Calculated properties

Co5Fe3 in P3m1, (11-20) face, film thickness 3.7 Å by HSE -> workfunction 3.9 eV